Calculated properties

| formula | method | remark | result |
|---|---|---|---|
| P4/nmm LaOF(001) grown on P-4m2 AlInAs2(001) [zincblende (100)], lattice match 3 | r2SCAN+rVV10 | - | interface separation energy 1.01 J/m2; shortest distance across the interface 2.21 Å; interface dipole -0.176 eV |
| Pm-3m HfRu(110) grown on F-43m ScPtSb(110) | r2SCAN+rVV10 | this method failed a lab check: work of separation | interface separation energy 3.64 J/m2 |